DFT results

Co3Mn2Si in Cmmm / GGA-PBEsol / magnetic moment 1.50 μ_B/atom
VMg5O6 in C2/m, (010) face, t_film = 4.5 Å / r²SCAN / magnetic moment 0.18 μ_B/atom
Al3Co3Ta2 in P-4m2 / r²SCAN / magnetic moment 0.60 μ_B/atom
GaCrAg2F8 in Cmmm, (010) face, t_film = 3.8 Å / HSE / magnetic moment 0.25 μ_B/atom